Calculated properties

transition-state theory on r2SCAN+rVV10 predicts that the reaction [C6H5N]H* + Ru(EtCp)2 → [C6H5N]Ru(EtCp)* + EtCpH (Ru(EtCp)2 = bis(ethylcyclopentadienyl)ruthenium) at a full inhibitor layer of aniline (bound by aniline + OH* → C6H6N* + H2O; 4.2 per nm²), less one molecule per cell, on amorphous HfO₂ with 6.7 OH/nm² (supercell area 1.19 nm², p_gas = 10 Pa) (remark: not checked against measurements; one patch of a glass that a learned potential made; with estimated vibrations) has a log₁₀ of the Arrhenius prefactor for the surface reaction starting from the adsorbed state, in s⁻¹, at 250 °C of 12.5 and a log10[k(250 °C)/s⁻¹] for the adsorbed precursor state reacting of -14.1.